## beta-Ga2O3 (C2/m), K on Ga's site, charge +2, spin 2, on the Ga site with 4 O at a mean 1.84 Å, about C1 symmetry, nucleus: Ga with 6 O at 1.87 to 2.10 Å, 5.03 Å from the atom with the most spin
r2SCAN on HSE06 geometries results
remark: a lower, rearranged state exists; the ground state is unsure; the isotropic part lacks core polarization; in a test radical the isotropic part was over 25% off the all-electron value
isotropic ⁶⁹Ga hyperfine coupling a: -22.0 MHz
axial ⁶⁹Ga hyperfine coupling b (A∥ = a + 2b): -0.36 MHz

## ordered Hf0.5Zr0.5O2 (Pc, monoclinic), gallium substituting for hafnium complexed with yttrium substituting for zirconium, polar orthorhombic phase, Hf and Zr in alternate (001) planes, charge -1, spin 1/2, about C1 symmetry, nucleus: Ga with 6 O at 1.98 to 2.06 Å, part of the defect, 2.0 Å from the atom with the most spin
HSE06 results
remark: this charge is never the stable one; the isotropic part lacks core polarization
isotropic ⁶⁹Ga hyperfine coupling a: -81.1 MHz
axial ⁶⁹Ga hyperfine coupling b (A∥ = a + 2b): 0.84 MHz

## cubic gallium(III) arsenide, platinum substituting for gallium, charge -2, spin 1/2, about Cs symmetry, nucleus: Ga with 4 As at 2.44 to 2.48 Å, 4.02 Å from the atom with the most spin, mean of 2 alike
r2SCAN on HSE06 geometries results
remark: the isotropic part lacks core polarization; in a test radical the isotropic part was over 25% off the all-electron value
isotropic ⁶⁹Ga hyperfine coupling a: 44.9 MHz
axial ⁶⁹Ga hyperfine coupling b (A∥ = a + 2b): 3.42 MHz

## wurtzite GaN (P63mc), Mn on Ga's site next to interstitial N, charge +1, spin 2, about Cs symmetry, nucleus: Ga with 4 N at 1.94 to 1.96 Å, 3.17 Å from the atom with the most spin, mean of 2 alike
PBEsol on HSE06 geometries results
remark: a state with opposed spins is lower; not HSE06's ground state; the isotropic part lacks core polarization
isotropic ⁶⁹Ga hyperfine coupling a: 17.6 MHz
axial ⁶⁹Ga hyperfine coupling b (A∥ = a + 2b): 1.37 MHz

## diamond cubic silicon, gallium on a lattice site complexed with selenium on a lattice site, charge 0, spin 1/2, about C3v symmetry, nucleus: Ga with 3 Si at 2.38 Å and 1 Se at 2.63 Å, part of the defect, 4.11 Å from the atom with the most spin
r2SCAN on HSE06 geometries results
remark: probably depends on the cell's size; the isotropic part lacks core polarization; in a test radical the isotropic part was over 25% off the all-electron value
isotropic ⁶⁹Ga hyperfine coupling a: 7.96 MHz
axial ⁶⁹Ga hyperfine coupling b (A∥ = a + 2b): 5.71 MHz

## sapphire (aluminium oxide), gallium substituting for aluminum complexed with gallium substituting for aluminum, charge +1, spin 1/2, about C1 symmetry, nucleus: Ga with 6 O at 1.87 to 2.15 Å, part of the defect, 2.15 Å from the atom with the most spin
r2SCAN on HSE06 geometries results
remark: the isotropic part lacks core polarization; in a test radical the isotropic part was over 25% off the all-electron value
isotropic ⁶⁹Ga hyperfine coupling a: -18.8 MHz
axial ⁶⁹Ga hyperfine coupling b (A∥ = a + 2b): 0.40 MHz

## bixbyite indium sesquioxide, gallium substituting for indium complexed with gallium substituting for indium, charge +1, spin 1/2, on the In site with 6 O at a mean 2.18 Å and the In site with 6 O at a mean 2.19 Å, about C1 symmetry, nucleus: Ga with 5 O at 1.90 to 2.06 Å, part of the defect, 2.75 Å from the atom with the most spin
r2SCAN on HSE06 geometries results
remark: the isotropic part lacks core polarization; in a test radical the isotropic part was over 25% off the all-electron value
isotropic ⁶⁹Ga hyperfine coupling a: -34.1 MHz
axial ⁶⁹Ga hyperfine coupling b (A∥ = a + 2b): -0.64 MHz

## zincblende gallium(III) phosphide, vacancy on the phosphorus sublattice complexed with a hydrogen interstitial, charge +1, spin 1/2, about Cs symmetry, nucleus: Ga with 1 H at 1.60 Å and 3 P at 2.35 to 2.36 Å, 3.91 Å from the atom with the most spin
HSE06 results
remark: this charge is never the stable one; the isotropic part lacks core polarization
isotropic ⁶⁹Ga hyperfine coupling a: 422 MHz
axial ⁶⁹Ga hyperfine coupling b (A∥ = a + 2b): 17.3 MHz